DFT results

* initially bare (0001) surface of α-Al2O3 after O → 2 Cl exchange at 7.3 O sites per nm², surface unit cell of 1.37 nm²: r2SCAN+rVV10 (remark: a rebuilt layer, which a real surface needn't reach; from a provisional projection) average Cl–Al ICOHP of added Cl bonded to 2 Al -4.77 eV, ⟨ICOBI⟩(Cl–Al), added Cl, CN_Al = 2 0.53
* AlN(10-10), with one NH2 on each top Al and one H on each top N, after adsorbing 8.6 HCl per nm², surface unit cell of 0.93 nm²: r2SCAN+rVV10 (remark: from a provisional projection) average Cl–Al ICOHP of added Cl bonded to 1 Al -7.00 eV, ⟨ICOBI⟩(Cl–Al), added Cl, CN_Al = 1 0.79